Calculated properties

formula & system & functional & remark & result \\
\hline
gaseous IrCp(NH3) & name: ammine(cyclopentadienyl)iridium & ωB97M-V//ωB97X-D3(BJ) & - & spin degeneracy of the electronic ground state 3 \\
gaseous Mo(NEtMe)4 & - & ωB97M-V//PBE0-D3(BJ) & - & ground-spin-state multiplicity 1 \\
gaseous Co(CH3O)(CO)3 & - & ωB97M-V//ωB97X-D3(BJ) & - & ground-state spin degeneracy 2S+1 3 \\
gaseous V(NH2)2⁺ & cation of: diamidovanadium & ωB97M-V//ωB97X-D3(BJ) & - & spin degeneracy of the electronic ground state 3 \\
gaseous FeCl2(CO)4 & name: tetracarbonyldichloroiron & ωB97M-V//ωB97X-D3(BJ) & - & spin degeneracy of the electronic ground state 1 \\
gaseous Cu(NH2)2⁺ & rearranged, cation of: diamidocopper & ωB97M-V//ωB97X-D3(BJ) & - & spin degeneracy of the electronic ground state 1 \\
gaseous RhCp⁻ & anion of: (cyclopentadienyl)rhodium & ωB97M-V//ωB97X-D3(BJ) & - & spin degeneracy of the electronic ground state 4 \\
gaseous CoClI & - & ωB97M-V//ωB97X-D3(BJ) & - & ground-state spin degeneracy 2S+1 4 \\
gaseous ZnCp⁺ & cation of: (cyclopentadienyl)zinc & ωB97M-V//ωB97X-D3(BJ) & - & spin degeneracy of the electronic ground state 1 \\
gaseous Mo((CH3)3CNH)Cl3 & - & ωB97M-V//ωB97X-D3(BJ) & - & ground-state spin degeneracy 2S+1 3 \\
gaseous Ti(NH2)⁺ & cation of: amidotitanium & ωB97M-V//ωB97X-D3(BJ) & - & spin degeneracy of the electronic ground state 3 \\
gaseous MnCp(CO)2(PH3) & - & ωB97M-V//PBE0-D3(BJ) & - & ground-spin-state multiplicity 1 \\
gaseous MoO(OMe)⁻ & anion of: methoxooxomolybdenum & ωB97M-V//ωB97X-D3(BJ) & - & spin degeneracy of the electronic ground state 3 \\
gaseous In(iPr-fmd)2⁺ & cation of: bis(N,N'-diisopropylformamidinato)indium & ωB97M-V//ωB97X-D3(BJ) & - & spin degeneracy of the electronic ground state 1 \\
gaseous PtS2⁺ & rearranged, cation of: platinum disulfide & ωB97M-V//ωB97X-D3(BJ) & a ground state's spin is unsure & spin degeneracy of the electronic ground state 4 \\
gaseous TiI2⁻ & anion of: titanium diiodide & ωB97M-V//ωB97X-D3(BJ) & a ground state's spin is unsure & spin degeneracy of the electronic ground state 4 \\
gaseous TaOI2⁻ & anion of: diiodooxotantalum & ωB97M-V//ωB97X-D3(BJ) & a ground state's spin is unsure & spin degeneracy of the electronic ground state 3 \\
gaseous Ru(cod)(CO)3 & cod: 1,5-cyclooctadiene & ωB97M-V//PBE0-D3(BJ) & - & ground-spin-state multiplicity 1 \\
gaseous In(SiH3) & name: (silyl)indium & ωB97M-V//ωB97X-D3(BJ) & - & spin degeneracy of the electronic ground state 1 \\
gaseous MoHCl4 & - & ωB97M-V//ωB97X-D3(BJ) & - & ground-state spin degeneracy 2S+1 2 \\
gaseous HfBr2 & - & ωB97M-V//PBE0-D3(BJ) & spin-contaminated & ground-spin-state multiplicity 1 \\
gaseous TiF3⁻ & anion of: titanium trifluoride & ωB97M-V//ωB97X-D3(BJ) & - & spin degeneracy of the electronic ground state 1 \\
gaseous Ir(CO)2⁺ & cation of: dicarbonyliridium & ωB97M-V//ωB97X-D3(BJ) & a ground state's spin is unsure; the ion may have a lower form & spin degeneracy of the electronic ground state 1 \\
gaseous W(CO)3(NH3) & name: amminetricarbonyltungsten & ωB97M-V//ωB97X-D3(BJ) & - & spin degeneracy of the electronic ground state 1 \\